When C7H14ClN10NdO6 [P-1] is calculated with HSE06 (remark: 4f levels left out), the calculated least direct gap is 5.36 eV.